Computed values

When Zn2SnO4 (P4122) with Mo on 3.12% of the Zn sites (7.7×10²⁰ cm⁻³) (periodic array of neutral dopants, site beside 6 O, at the undoped r2SCAN lattice, site symmetry 2) is calculated with r2SCAN (remark: not checked against measurements), the mean nearest-neighbor distance of Mo is 2.120 Å, the shortest nearest-neighbor distance of Mo is 2.094 Å, the longest nearest-neighbor distance of Mo is 2.147 Å, the displacement of Mo from the lattice site is 0.07 Å, the magnetic moment per dopant is 3.01 μB and the mean nearest-neighbor distance of the replaced atom in the undoped host is 2.123 Å.